At the r2SCAN+rVV10 level, intermetallic Li4BaMg2 (space group I4/mmm) shows a density of 1.92 g/cm³, an energy above competing phases of 22 meV/atom, a cohesive energy of 1.79 eV/atom and a states at Fermi level of 0.65 per eV per atom.